Within PBEsol on HSE06 geometries, B on Si's site next to interstitial H in α-quartz SiO2 (space group P3221) (charge -1, spin 1/2, about C1 symmetry, nucleus: Si with 4 O at 1.58 to 1.63 Å, 2.37 Å from the atom with the most spin) (remark: this charge is never the stable one) is found to have a Voronoi atomic spin population ρ of 0.001 electrons.
O on Se's site beside a vacancy of Se in the same plane in free-standing monolayer 2H-MoSe2 was studied in rev-vdW-DF2 (remark: such values missed their lab check), where its transition level ε(0/1-) measured from the VBM equals 1.33 eV, its transition level ε(0/1-) measured down from the CBM equals 0.16 eV and its (0/-1) charge transition level relative to the vacuum level equals -4.20 eV.
gaseous PH2(OEt) (name: ethoxyphosphine) was studied in binary-encounter-Bethe (BEB) theory on Hartree-Fock orbitals with an ωB97M-V threshold (remark: not checked against measurements), where its Maxwell-averaged electron ionisation rate coefficient ⟨σv⟩ at Te = 2 eV equals 2.2e-16 m³/s, its Maxwell-averaged electron ionisation rate coefficient ⟨σv⟩ at Te = 3 eV equals 1.8e-15 m³/s, its Maxwell-averaged electron ionisation rate coefficient ⟨σv⟩ at Te = 5 eV equals 1.3e-14 m³/s and its Maxwell-averaged electron ionisation rate coefficient ⟨σv⟩ at Te = 10 eV equals 6.9e-14 m³/s.
Within r²SCAN, an O atom (of a hydroxyl; neighbours Ga at 1.93 Å (which has 3 O), In at 2.62 Å (6 O); H at 0.992 Å; 0.99 Å from the defect) at interstitial H (charge -1; as a hydroxyl; nearest metals Ga at 2.2 Å, Zn at 2.3 Å, Ga at 2.7 Å, Ga at 2.7 Å and In at 3.0 Å) in a-InGaZnO4 (remark: such values missed their lab check; a learned potential made the glass; metals trap two of the electrons, and in HSE06 such forms are almost never as stable as charge +1) is found to have a ¹⁷O quadrupolar coupling constant C_Q of 5.61 MHz and an EFG asymmetry parameter η of 0.56.
the gas-phase dissociation Si2H5(NiPr2)⁺ → SiH3SiHN(CH(CH3)2)2 + H⁺ (parent molecule: (diisopropylamino)disilane) was studied in ωB97M-V//ωB97X-D3(BJ) (remark: not checked against measurements), where its dissociation energy D_0 equals 9.60 eV.
the reaction Ru(PhEt)(chd)* → Ru(cyclo[C(CHCH3)CHCHCHCHCH])(chd)* + H* on Ru(0001) precovered with 10.1 H per nm² (1.59 nm² cell, PhEt: ethylbenzene, chd: 1,3-cyclohexadiene) was studied in RPBE//rev-vdW-DF2 (remark: the search may have missed a lower arrangement of the layer; the reactant is unbound in this method, so this means little), where its transition-state energy relative to the adsorbed reactant equals 0.52 eV.
An O atom (bonded to 3 Ga; 3.98 Å from the defect) at interstitial H (charge -1; as a hydroxyl; nearest metals Ga at 2.4 Å, Ga at 2.7 Å, In at 2.7 Å, Ga at 2.9 Å and Ga at 3.6 Å) in amorphous In-Ga mixed oxide with a molar In-to-Ga ratio of 1:5 was studied in r²SCAN (remark: not checked against measurements; a learned potential made the glass; metals trap two of the electrons, and in HSE06 such forms are almost never as stable as charge +1; includes a lasting rearrangement of the glass; without the cell's charged background, about 0.2 eV higher per unit of positive charge; with the core hole its sign may differ), where its initial-state O 1s core-level shift (CLS) from the mean O binding energy in the defect-free film equals -0.08 eV and its O 1s binding energy shift in the initial-state approximation, relative to the same atom without the defect equals -0.06 eV.
The reaction Al-N + H2O → Al-OH + H-N of one molecule with one Al-N bond in AlN (amorphous) (at one 1.86 Å bond picked for a low product, with the attacked Al bonded to 4 N, and the leaving N to 4 Al at angles of 94°, 101° and 139° to the bond) was studied in PBE0-D3(BJ) on r2SCAN+rVV10 geometries (remark: the same calculation in r2SCAN+rVV10 missed its lab check on reaction energies; a learned potential made the glass; other bonds change too; the search is unsure in glasses with a metal; the molecule falls apart with no barrier; the attacked bond doesn't fully break), where its net reaction energy E_rxn (reference: molecule in vacuum and empty glass matrix, negative values favorable) equals -2.43 eV.
An S atom (bonded to H and C, and to Al of the surface) of intact adsorbed EtSH on pristine aluminum (111) substrate (surface concentration Γ = 0.91 nm⁻²) was studied in r2SCAN on r2SCAN+rVV10 geometries, where its ground-state q_Bader(S) equals -0.16 e, its Bader charge of S with the core hole (hole charge included) equals -0.24 e and its adsorbate Bader electron gain in the core-hole state (overstates charge transfer) equals 0.63.
Within ωB97X-D3(BJ), the metathesis reaction AlH(CH3)2 + SiH2I2 → AlH(CH3)I + SiH2ICH3 in the gas phase is found to have an entropy of reaction at 298 K and 1 bar of 3.7 J/(mol K) and a ΔZPVE from reactants to products of 5.0 kJ/mol.
Within HSE06 + one-dimensional multiphonon theory, Cd on the Hf site (Cd_Hf) in monoclinic hafnium oxide (space group P21/c) (total magnetic moment 1 μB for q = -1 and 0 μB for q = -2) (remark: one charge is never the lowest (negative U); the carrier changes its orbital on the way; the host also self-traps holes; from an extrapolated curve; other routes probably dominate; such values missed their lab check badly, and real capture can be far faster) is found to have a hole capture cross section by direct multiphonon emission at 300 K for the defect in charge state -2 of 2.6e-15 cm², a hole capture cross section by direct multiphonon emission at 150 K for the defect in charge state -2 of 5.3e-15 cm², a hole capture cross section by direct multiphonon emission at 450 K for the defect in charge state -2 of 1.6e-15 cm², a nonradiative hole capture coefficient at 300 K, direct multiphonon emission, for a centre initially in charge state -2 of 1.7e-08 cm³/s and an activation energy of the hole capture cross section near 300 K for charge state -2 of -0.03 eV.
Within HSE06 + transition-state theory with r2SCAN prefactors, interstitial H in amorphous Ga-Zn oxide (Ga:Zn = 2:1) (168-atom sample no. 4) (remark: a learned potential made the glass; the activation energy is too high, to judge by measurements) is found to have an Arrhenius activation energy of the defect diffusivity (q = +1, 100–400 °C) of 1.43 eV and a log10 of the diffusion pre-exponential factor D0 in cm²/s, charge state +1, 100 to 400 °C of -0.3.